At the r2SCAN level, AlTa3(001) surface (Cmcm) (remark: on (001), O next to Ta, H to Al and Ta) shows a r2SCAN dissociative adsorption energy of H2O (adjacent fragments) of -2.22 eV.
At the an optimally tuned hybrid (PBE-based, with a spin-orbit correction) level, Cu2S3Si (Cmc2_1) shows a theoretical energy difference ΔEg between the smallest direct and fundamental band gaps using the optimally tuned (OT) hybrid of 0.24 eV.
According to r2SCAN+rVV10, parkerite-type Bi2Ni3S2(001) surface (no spin) has a surface formation energy of 0.44 J m-2.
According to r2SCAN, CuNa2Se4Ta (P-42m) has a bulk elastic modulus of 12 GPa.
At the r2SCAN level, Co3Pa(111) surface (Pm-3m) shows a DFT-r2SCAN H2O adsorption energy of -0.73 eV, a DFT-r2SCAN NH3 adsorption energy of -0.88 eV and a r2SCAN adsorption energy difference (H2O minus NH3) of 0.147 eV.
Experimentally, FeAl3 (C2/m) has a formation enthalpy of -105 kJ/mol (298 K). At the r2SCAN level, FeAl3 (P42/mnm) shows a formation enthalpy of -0.21 eV per atom.
When SrSnO3 (perovskite, Pnma) is measured, the density is 6.434 g/cm³ (from unit-cell volume). At the r2SCAN level, SrSnO3 (strontium stannate) (R-3) shows a calculated density of 5.74 g cm⁻³, an E_compound − E_competing phases of 64 meV atom⁻¹ and an atomisation energy per atom of 5.13 eV per atom.
According to the study of adsorption in HSE06 (starting from r2SCAN+rVV10's structures), In4P6S18(100) surface (P2_1/c) has a HSE06 adsorption energy of CO of -0.01 eV.
According to r2SCAN, Bi2Y6Zn (P-62m) has a lowest energy change on exchanging the positions of two dissimilar atoms of 1.07 eV.
At the r2SCAN level, CNPt2V4 (P-3m1) (remark: the magnetic order is undecided) shows a magnetic moment per atom of 0.00 μB/atom.
According to r2SCAN, Hg2MoO6Se(120) surface (Pbcm) (remark: perhaps lowered by a distortion) has a surface formation energy of 0.34 J m-2.
At the r2SCAN+U level, CrFe3O8Zn2(02-21) surface (R-3m) (remark: may be polar) shows a surface formation energy of 1.50 J m-2.
In experiments on GaS (P63/mmc), the density is 3.86 g/cm³ (298 K). At the r2SCAN+rVV10 level, β-gallium(II) sulfide shows a calculated density of 3.91 g cm⁻³, an E_compound − E_competing phases of -92 meV atom⁻¹ and an atomisation energy per atom of 3.83 eV per atom.
At the r2SCAN level, AlGaSe4Zn (I-4) shows a shear modulus μ of 27 GPa and a modulus of elasticity in tension of 68 GPa.
According to r2SCAN, the (10-11) surface of Ba8La15WO32 (R-3m) (remark: may be polar) has a surface formation energy of 0.74 J m-2.
At the r2SCAN level, AlC2SnV4 (P-6m2) shows a calculated density of 6.16 g cm⁻³, an E_compound − E_competing phases of 54 meV atom⁻¹, an atomisation energy per atom of 5.53 eV per atom and a total DOS at the Fermi energy of 0.52 per eV per atom.